Computed values

Compound	Case	Theory	Remark	net Pt loading per cycle at T = 300 °C [atoms/nm²]	net Pt loading per cycle at T = 400 °C [atoms/nm²]
thermal ALD of Pt on Pt(111) from Pt(CH3)2(CO)2, then N2O	doses: 10 Pa for 2 s then 100 Pa for 10 s, with 5 s purges	a mean-field microkinetic model on rev-vdW-DF2 (worse than guessing on published processes)	this model missed its lab check; the model has no sink for the precursor's carbon, so any that stays limits growth; saturation is unsure, as dense layers rebuild the surface; self-limited growth, with solid C favoured	5.4	5.6